Calculated properties

We ran HSE06@PBE on the (001) surface of Sr2PdO3 (space group Immm) (12.7 Å film) and found that its calculated band gap is 2.03 eV.